First-principles data

HISS predicts that Au on Si's site in alpha-quartz SiO2 [P3221] (net spin 2 μB at charge +1 and 1 μB at charge 0) (remark: from an extrapolated curve; such barriers missed their lab check, and real ones can be far lower) has a classical capture barrier from the configuration-coordinate curves (hole capture at charge 0) of 0.01 eV. HSE06 predicts that O-site vacancy in 5:1 In:Zn amorphous oxide (cation atomic ratio) (averaged across samples) (remark: a learned potential made the glass; not checked against measurements) has a long-range migration barrier from the deepest site (charge +2) of 1.19 eV. HSE06+rVV10 on r2SCAN+rVV10 geometries predicts that one Ti atom on free-standing monolayer 1H-WSe2 with two neighbouring Se vacancies in the upper face (remark: the same calculation in r2SCAN+rVV10 missed its lab check; the top is a crossing of two electronic states) has an energy relative to the free atom (at the transition state for passing through) of -1.31 eV and an energy relative to an adatom on the pristine sheet (at the transition state for passing through) of 0.05 eV. ωB97M-V//r2SCAN+rVV10 predicts that BCl3 on free-standing single-layer h-BN (molecular adsorption, coverage 0.74 nm⁻²) (remark: not checked against measurements) has an adsorption energy (negative if bound) of -0.42 eV. r2SCAN+rVV10//rev-vdW-DF2 predicts that Rh(acac)3 adsorbed on Si-terminated MnP-type RhSi(011) (axes b < a < c) (acac: acetylacetonate) (remark: the same calculation in rev-vdW-DF2 missed its lab check on binding energies) has a harmonic free energy of adsorption at 10 Pa (200 °C) of -0.44 eV, a harmonic free energy of adsorption at 10 Pa (300 °C) of -0.08 eV and a harmonic free energy of adsorption at 10 Pa (400 °C) of 0.27 eV. r2SCAN + Boltzmann transport with a constant mean free path gives W2As3 [C2/m] (r²SCAN geometry, b < c < a setting) (remark: not checked against measurements) a transverse orbital magnetoresistance Δρ/ρ (averaged over three axes, with field times mean free path at 100 T nm) of 2.2 %, a transverse orbital magnetoresistance Δρ/ρ (averaged over three axes, with field times mean free path at 1000 T nm) of 74 %, a longitudinal orbital magnetoresistance Δρ/ρ (averaged over three axes, with field times mean free path at 100 T nm) of 1.2 % and a longitudinal orbital magnetoresistance Δρ/ρ (averaged over three axes, with field times mean free path at 1000 T nm) of 31 %. PBEsol gives Zr-doped o-HfO2 (Pca2₁) at 50% of the cation sites, with the dopants layered in successive adjacent cation planes perpendicular to a (σ = 0, Hf16Zr16O64 supercell) a calculated band gap (counting any defect levels) of 4.02 eV. HISS gives an O vacancy with added H near the interface of amorphous Al2O3 on amorphous InGaZn4O7 (0.4 Å into the amorphous Al2O3 from interface 2) (remark: one site in one model; one charge is only metastable; the passivant doesn't stay bonded at the defect; a nearby site is lower; a lower state of another sort isn't counted; includes a wider rearrangement of the stack; an unsure charge correction; the same calculation in HSE06 missed its lab check) a transition level above valence band of amorphous InGaZn4O7 (+3/+1) of 3.92 eV. B2GP-PLYP-D3(BJ)//ωB97X-D3(BJ) predicts that the gas-phase dissociation SiCpMe → SiMe + Cp (remark: not checked against measurements) has a bond dissociation energy at 0 K of 3.06 eV. DD-r2SCAN gives Re_In in c-In2O3 (most stable geometry for each charge state) (remark: not checked against measurements) a relaxation volume (charge +1, Fermi level at the valence band top) of -3.8 Å³ and a relaxation volume (charge +1, Fermi level at the conduction band bottom) of 1.9 Å³. one-shot HSE06 on r2SCAN+rVV10 orbitals and geometries gives a free-standing (101) film of 6 cation layers cut from tetragonal (P42/nmc) HfO2 (indexed on a 3.6 × 3.6 × 5.2 Å cell, bare, doped with 1 La for Hf and 1 F for O per 45 Å² cell, dopants in the middle layers) (remark: not checked against measurements; the doped film is only metastable; the k-mesh can miss a band edge) an ionisation energy (face with the higher vacuum level) of 8.06 eV, an ionisation energy (face with the lower vacuum level) of 7.77 eV, an electron affinity (face with the higher vacuum level) of 2.33 eV, an electron affinity (face with the lower vacuum level) of 2.04 eV and a calculated band gap (counting any surface states) of 5.74 eV. r2SCAN gives an In atom (bonded to 5 O; to 6 O without the defect; 2.96 Å from the defect) at interstitial H (charge -1; as a hydroxyl; nearest metals In at 2.5 Å, In at 2.5 Å, In at 2.8 Å, In at 3.0 Å and In at 3.1 Å) in non-crystalline In-Ga oxide of metal composition In:Ga = 3:1 (remark: such values missed their lab check, which had only other elements; a learned potential made the glass; it may ionize in a larger cell; metals trap two of the electrons, and in HSE06 such forms are almost never as stable as charge +1; includes a lasting rearrangement of the glass) a quadrupole coupling C_Q of ¹¹⁵In of -262 MHz and a field-gradient asymmetry η of 0.64.